Calculated properties

When PdAgCu (space group P3m1) is calculated with PBEsol, the resistivity times mean free path, ρλ (mean over directions) is 8.926 10⁻¹⁶ Ω m², the resistivity times mean free path, ρλ (in the basal plane) is 7.993 10⁻¹⁶ Ω m², the resistivity times mean free path, ρλ (along c) is 11.64 10⁻¹⁶ Ω m², the Poisson's ratio (Hill average) is 0.347, the longitudinal speed of sound in a polycrystal is 4.640 km/s and the transverse speed of sound in a polycrystal is 2.247 km/s.

When rhombohedral BaLuTe2 (barium lutetium telluride) (space group R-3m) is calculated with PBEsol, the resistivity times mean free path, ρλ (mean over directions) is 21.56 10⁻¹⁶ Ω m², the resistivity times mean free path, ρλ (in the basal plane) is 19.77 10⁻¹⁶ Ω m², the resistivity times mean free path, ρλ (along c) is 26.30 10⁻¹⁶ Ω m², the Poisson's ratio (Hill average) is 0.274, the longitudinal speed of sound in a polycrystal is 3.416 km/s and the transverse speed of sound in a polycrystal is 1.907 km/s.